When Ca2LaAu3 (Cmmm) is calculated with r²SCAN, the net moment is 0.00 μB/atom.

When Nb5GaSn2 (I4/mcm) is calculated with r²SCAN, the net moment is 0.00 μB/atom.

When tetragonal ZrNi2Al5 (I4/mmm) is calculated with r²SCAN, the net moment is 0.00 μB/atom.

We ran r²SCAN on hexagonal ZrO (P-62m) and found that its net moment is 0.00 μB/atom.